With PET-MAD-S 1.6 (machine-learned potential), we obtain for AsNbP2Ta2 (Amm2) a K_0 of 170 GPa.
With HSE06 hybrid DFT, we obtain for the (10-10) surface of Zr6Al2P (P-62m) (19.5 Å film) a vacuum work function of 3.66 eV.
With HSE06 hybrid DFT, we obtain for the V_Cr[0] defect (site 1 of 2) in Cr2O8SrY (I-4m2) (36-site supercell, all Δμ = 0 relative to the elemental phases) (remark: doubtful: it includes the strain energy of another functional's geometry) a formation enthalpy of 12.13 eV.
With HSE06 hybrid DFT, we obtain for a (10-10)-oriented surface of Al3Nb2Pt (P6_3/mmc) (4.5 Å thick layer) a vacuum work function of 4.23 eV.
Calculations on ordered NbS0.5Se1.5 (P-6m2) with HSEsol yield a N(E) within ~0.4 eV of E_F of 0.617 states/eV per atom.
Calculations on the Rh_Sn[0] defect in Rh4Sc5Sn (P4/mmm) (40-atom supercell) with r2SCAN meta-GGA yield a N(E) within ~0.4 eV of E_F of 0.408 states/eV per atom.
Calculations on the (001) surface of FeNi2 (Cmcm) (7.0 Å film) with MACE-MPA-0 (machine-learned potential) yield a γ_surf of 2.52 J/m².
Calculations on the P_S defect (site 4 of 4) in PbS2Zn (P3m1) (substitution level 1/16) with r2SCAN+rVV10 yield a ΔE_sub of 1.32 eV.
Calculations on C substituting for S (3-fold site) in chalcostibite CuSbS2 (Pnma) (12.5% C) with r2SCAN meta-GGA (remark: doubtful: the cells may differ in a second way, such as a distortion that only some of them made, so their differences needn't come from the stated change) yield a mean dopant–neighbour distance over the 3 closest atoms of 2.060 Å and a volume change per atom of -4.583 %.
With r2SCAN+rVV10, we obtain for Sn substituting for Ge in GeCu2O4 (C2/c) (1 in 4) a total spin magnetic moment of the cell of 0.000 Bohr magnetons and a largest local magnetic moment (spin contribution) of 0.690 Bohr magnetons.
Calculations on a (110)-oriented surface of Co7Ga3 (C2/m) (7.6 Å thick layer) with DFT (PBEsol) yield a N(E) within ~0.2 eV of E_F of 1.141 states/eV per atom, an electron spin polarization in an energy window around E_F of -61.85 % and a largest local magnetic moment (spin contribution) of 1.808 Bohr magnetons.
With r2SCAN meta-GGA, we obtain for Pt substituting for Ni (next to 7 Ni and 5 Ti) in Ti2Ni3 (Cmcm) (8.33% Pt) a N(E) within ~0.4 eV of E_F of 0.714 states/eV per atom.
With DFT (PBEsol), we obtain for a (11-20)-oriented surface of CSi8Sn (R3m) (5.6 Å thick layer) an avg. NN distance r_NN of 2.218 Å, a separation of the film's two opposite outermost atomic planes of 4.800 Å and a shortest nearest-neighbor distance of 1.594 Å.
Calculations on a (010)-oriented surface of Ga2MgRu (P2_1/c) (7.4 Å thick layer) with BEEF-vdW yield a calculated band gap E_g of 0.00 eV.
With r2SCAN meta-GGA, we obtain for a (010)-oriented surface of zirconium dioxide (C2/m) (10.4 Å thick layer) an IP of 5.89 eV.
With r2SCAN-L, we obtain for Cr2N8NbTaTi4 (C2/m) a magnetization M of 0.25 μB/atom.
With r2SCAN+rVV10, we obtain for the Hf_In[0] defect in Hf4InMgN2 (P-6m2) (32-site supercell, all Δμ = 0 relative to the elemental phases) (remark: doubtful: it includes the strain energy of another functional's geometry) a formation enthalpy of 0.82 eV.
With DFT-LDA, we obtain for B1 neptunium monosulfide a N(E) within ~0.4 eV of E_F of 2.967 states/eV per atom, an electron spin polarization in an energy window around E_F of 77.95 % and a largest local magnetic moment (spin contribution) of 3.239 Bohr magnetons. In experiments on it, the ordered moment is 0.9 μB (for Np, 4.2 K).
With r2SCAN meta-GGA, we obtain for Cd2Hf2Pt3 (Cm) a N(E) within ~0.4 eV of E_F of 0.439 states/eV per atom.
With SOGGA, we obtain for L12 CrPd3 (Pm-3m) a N(E) within ~0.4 eV of E_F of 1.199 states/eV per atom and a largest local magnetic moment (spin contribution) of 3.053 Bohr magnetons.
With optPBE-vdW, we obtain for the V_N[0] defect (site 2 of 3) in CrN3Ti2 (P-3m1) (48-atom supercell) a N(E) within ~0.4 eV of E_F of 0.435 states/eV per atom, an electron spin polarization in an energy window around E_F of -5.59 %, a total spin magnetic moment of the cell of 16.29 Bohr magnetons and a largest local magnetic moment (spin contribution) of 2.326 Bohr magnetons.
With r2SCAN meta-GGA, we obtain for a (0001)-oriented surface of cesium hexachlorocerate(IV) (P-3m1) (18.0 Å thick layer) an electron affinity χ of 5.37 eV.
With PBEsol0, we obtain for K2MgSSe3Zr (Pm) a calculated band gap E_g of 2.41 eV.
Calculations on AgAuBaS2 (C2/m) with DD-RSH-CAM yield a calculated largest energy gap near the Fermi level of 1.923 eV and a calculated energy gap between occupied and unoccupied states of 1.923 eV.